formula; case; theory; remark; result
amorphous Si3N4 with 4.3 NH2 and 4.3 NH per nm²; "reaction N-H* + Hf(NMe2)4 → N-Hf(NMe2)3* + HNMe2 (Hf(NMe2)4 = tetrakis(dimethylamido)hafnium) at a full inhibitor layer of dichlorodimethylsilane (bound by SiMe2Cl2 + H* → SiC2H6Cl* + HCl; 2.6 per nm²), 1.16 nm² cell, gas at 10 Pa"; transition-state theory on HSE06-D3(BJ)//r2SCAN+rVV10; "not checked against measurements; its edge-sharing tetrahedra may be unusually reactive; one patch of a glass that a learned potential made; the slab has a lower form; with estimated vibrations"; "Arrhenius activation energy of the reaction from the adsorbed state at 250 °C 1.85 eV; log10 of the rate constant from the adsorbed state in s⁻¹ at 250 °C -9.3; log10 of the rate constant of the reverse reaction in s⁻¹ at 250 °C 12.4; log10 of the reactive sticking probability at 250 °C -21.5"
a-SiO₂ with an OH site density of 4.1 sites/nm²; "reaction O-H* + Mo(cht)(CO)3 → O-Mo(CO)3(cht·H)* (Mo(cht)(CO)3 = tricarbonyl(cycloheptatriene)molybdenum) at a full inhibitor layer of (dimethylamino)trimethylsilane (bound by SiMe3(NMe2) + H* → SiC3H9* + C2H7N; 2.8 per nm²), less one molecule per cell,, 1.45 nm² surface unit cell, gas-phase pressure of 10 Pa"; transition-state theory on optB88-vdW//r2SCAN+rVV10; "not checked against measurements; from a constrained structure, not a true saddle; one patch of a glass that a learned potential made; the slab has a lower form; with estimated vibrations"; "Arrhenius activation energy of the reaction from the adsorbed state at 250 °C 1.35 eV; log10 of the rate constant from the adsorbed state in s⁻¹ at 250 °C -0.4; log10 of the rate constant of the reverse reaction in s⁻¹ at 250 °C 5.3; log10(forward TOF / s⁻¹) at 250 °C, without the back reaction -5.7"
a-Al₂O₃ with an OH site density of 7.2 sites/nm²; "reaction [C2H5O]* + MoCl5 → Cl* + [C2H5O]MoCl4 at a full inhibitor layer of ethanol (bound by EtOH + OH* → C2H5O* + H2O; 5.4 per nm²), 1.11 nm² surface unit cell, gas-phase pressure of 10 Pa"; transition-state theory on HSE06-D3(BJ)//r2SCAN+rVV10; "not checked against measurements; from a constrained structure, not a true saddle; one patch of a glass that a learned potential made; the slab has a lower form; with estimated vibrations"; "Arrhenius activation energy of the reaction from the adsorbed state at 400 °C 0.39 eV; log10 of the rate constant from the adsorbed state in s⁻¹ at 400 °C 10.3; log10 of the reactive sticking probability at 400 °C -2.5"
bare Ru(0001) surface; "reaction Ru(EtCp)(dmpd) → C14H19Ru* + H* (by C-H scission; Ru(EtCp)(dmpd) = (2,4-dimethylpentadienyl)(ethylcyclopentadienyl)ruthenium) at a full inhibitor layer of butanethiol (bound by BuSH → C4H9S* + ½ H2; 5.7 per nm²), less one molecule per cell,, 1.57 nm² surface unit cell, gas-phase pressure of 10 Pa"; transition-state theory on r2SCAN+rVV10; "not checked against measurements; a higher saddle may lie on the way; with estimated vibrations"; "Arrhenius activation energy of the reaction from the adsorbed state at 250 °C 2.19 eV; log10 A (s⁻¹), reaction from the adsorbed state, 250 °C 14.0; log10 of the rate constant from the adsorbed state in s⁻¹ at 250 °C -7.2; log10 of the rate constant of the reverse reaction in s⁻¹ at 250 °C 9.4; log10 of the reactive sticking probability at 250 °C -21.1"
bare W(110) surface; "reaction Ru(dmpd)2 → C14H21Ru* + H* (by C-H scission; Ru(dmpd)2 = bis(2,4-dimethylpentadienyl)ruthenium), 1.13 nm² surface unit cell, gas-phase pressure of 10 Pa"; transition-state theory on rev-vdW-DF2//r2SCAN+rVV10; "this method missed its lab check on sticking probabilities; crowded by its periodic images; the adsorbed molecule has a nearly broken bond"; "Arrhenius activation energy of the reaction from the adsorbed state at 250 °C 0.36 eV; log10 of the rate constant from the adsorbed state in s⁻¹ at 250 °C 9.2"